r2SCAN gives the point defect Ti_{Ge}⁰ in Ti6Ge2Si (P31m) (54 atoms per supercell) a density of states within about 0.4 eV of the Fermi energy of 0.670 states/eV per atom.
r²SCAN+SOC gives the point defect V_{Mo}⁰ in Mo6BiSe8 (R-3) (30 atoms per supercell) a density of states within about 0.4 eV of the Fermi energy of 0.390 states/eV per atom.
r2SCAN predicts that the point defect Si_{P} in BaGaP2O8 (C2/m) (1-in-6 replacement) has a density of states within about 0.4 eV of the Fermi energy of 0.740 states/eV per atom.
PBEsol predicts that Mg2Cd2Hg4Te3Se5 (I4mm) has a density of states within about 0.4 eV of the Fermi energy of 0.381 states/eV per atom.